[BEEF-vdW on rescaled rev-vdW-DF2 geometries] substitutional Rh impurity at a lattice site 2.1 Å beneath the (0001) surface of Ru (remark: the same calculation in rev-vdW-DF2 missed its lab check on pure metals): substitutional formation energy E_form (Rh supplied by solid rhodium, Ru removed to solid ruthenium) = 0.16 eV, solute segregation energy (zero at the corresponding site 4.2 Å deep, negative where this site is more stable) = 0.19 eV
[RPBE on rescaled rev-vdW-DF2 geometries] Pd substituting for one W atom at a depth of 1.2 Å in Si-terminated tetragonal WSi₂(112) (remark: the same calculation in rev-vdW-DF2 missed its lab check on pure metals): substitutional formation energy E_form (Pd supplied by solid palladium, W removed to solid tungsten) = 0.40 eV, solute segregation energy (zero at the corresponding site 5.1 Å deep, negative where this site is more stable) = -0.82 eV
[PBEsol on r2SCAN geometries] Re on Ru's site in amorphous Ru37Ta37N26, mean over sites (remark: not checked against measurements; a learned potential made the glass; only 2 sites gave a value): E_sub with μ_Re and μ_Ru set to the bulk elements = 0.34 eV
[rev-vdW-DF2] substitutional Ag on the Si site 2.8 Å below the Si/Ti-terminated C54-TiSi₂(131) surface, axis convention a < b < c (remark: this method missed its lab check on pure metals): substitutional formation energy E_form (Ag supplied by solid silver, Si removed to solid silicon) = 2.03 eV, solute segregation energy (zero at the corresponding site 4.6 Å deep, negative where this site is more stable) = -0.19 eV
[r2SCAN+rVV10 on rescaled rev-vdW-DF2 geometries] Nb in place of one Al atom 4.2 Å below the Al/Ru-terminated RuAl(110) surface (remark: the same calculation in rev-vdW-DF2 missed its lab check on pure metals; the slab may have a lower magnetic state): substitutional formation energy E_form (Nb supplied by solid niobium, Al removed to solid aluminum) = -0.23 eV
[RPBE on rescaled rev-vdW-DF2 geometries] Ir in place of one Ni atom 4.3 Å below the Al-terminated NiAl(100) surface (remark: the same calculation in rev-vdW-DF2 missed its lab check on pure metals; the clean slab may be magnetic): substitution energy of Ir for Ni relative to solid Ir and ferromagnetic bulk Ni = -0.48 eV
[r2SCAN+rVV10 on rescaled rev-vdW-DF2 geometries] single Br-for-Si substitution 1.9 Å under the mixed Co–Si termination of CoSi₂(110) (remark: the same calculation in rev-vdW-DF2 missed its lab check on pure metals; metastable, as the impurity lies over 1 eV lower away from the site): E_sub (Br from HBr(g) − ½H₂(g), Si to Si(s)) = 3.80 eV, solute segregation energy (zero at the corresponding site 3.8 Å deep, negative where this site is more stable) = 0.10 eV
[r²SCAN] P-for-Zr substitution in amorphous ZrB₂, average over sites (remark: not checked against measurements; a learned potential made the glass): E_sub with μ_P and μ_Zr set to the bulk elements = 3.01 eV
[PBEsol on r2SCAN geometries] Zr-for-Ni substitution in amorphous Ni₅₅W₄₅, average over sites (remark: not checked against measurements; a learned potential made the glass): E_sub with μ_Zr and μ_Ni set to the bulk elements = 0.56 eV
[BEEF-vdW on rescaled rev-vdW-DF2 geometries] substitutional Ir at the Al site 2.7 Å below the Al-terminated γ-TiAl(110) surface, 4-atom cell indexing (remark: the same calculation in rev-vdW-DF2 missed its lab check on pure metals): substitutional formation energy E_form (Ir supplied by solid iridium, Al removed to solid aluminum) = -0.97 eV, solute segregation energy (zero at the corresponding site 5.5 Å deep, negative where this site is more stable) = -0.04 eV
[BEEF-vdW on rescaled rev-vdW-DF2 geometries] Sc in place of one Rh atom 3.7 Å below the Rh(100) surface (remark: the same calculation in rev-vdW-DF2 missed its lab check on pure metals): substitutional formation energy E_form (Sc supplied by solid scandium, Rh removed to solid rhodium) = -2.00 eV
[BEEF-vdW on rescaled rev-vdW-DF2 geometries] substitutional Ni at the Mo site 4.6 Å below the Si-terminated (101̄1) surface of hexagonal MoSi₂ (remark: the same calculation in rev-vdW-DF2 missed its lab check on pure metals): ΔE_subst with ferromagnetic Ni(s) as source and Mo(s) as sink = 1.67 eV
[r2SCAN+rVV10 on rescaled rev-vdW-DF2 geometries] substitutional H impurity at a lattice site 4.6 Å beneath the (100) surface of W, side-of-vacancy site for H, vacancy formation energy included (remark: the same calculation in rev-vdW-DF2 missed its lab check on pure metals): energy to substitute H for W, with H from ½ H₂(g) and W returned to W(s) = 3.63 eV
[r²SCAN] Na-for-Zr substitution in amorphous Ni₅₀Zr₅₀, average over sites (remark: not checked against measurements; a learned potential made the glass; only 2 sites gave a value): E_sub with μ_Na and μ_Zr set to the bulk elements = 1.95 eV
[RPBE on rescaled rev-vdW-DF2 geometries] H in place of one Si atom 5.3 Å below the Si-terminated ZrSi2(021) surface, axes c < a < b, H sits at the side of the vacancy, whose formation is included (remark: the same calculation in rev-vdW-DF2 missed its lab check on pure metals): energy to substitute H for Si, with H from ½ H₂(g) and Si returned to Si(s) = 2.16 eV
[RPBE on rescaled rev-vdW-DF2 geometries] H in place of one Si atom 2.6 Å below the Si/Ti-terminated Ti5Si3(0001) surface, H sits at the side of the vacancy, whose formation is included (remark: the same calculation in rev-vdW-DF2 missed its lab check on pure metals): energy to substitute H for Si, with H from ½ H₂(g) and Si returned to Si(s) = 2.65 eV, solute segregation energy (zero at the corresponding site 5.1 Å deep, negative where this site is more stable) = -0.35 eV